First-principles data

Within PBEsol ΔSCF on r²SCAN+rVV10 geometries, a surface Ru atom (bonded to H and 9 Ru, and to C of the adsorbate; 0.1 Å above the adsorbate-free surface's top heavy atom; one of 2 alike) beside the adsorbed product of the step Me* → CH2* + H* (earlier: Me is adsorbed alone) on bare Ru(0001) slab (coverage 0.99 per nm²) (remark: the product may have lower forms) is found to have a core-level Ru 3d5/2 binding energy (from the Fermi level, calibrated to one measured line) of 279.80 eV and a core-level Ru 3d5/2 binding-energy shift (relative to the substrate's own line) of -0.20 eV.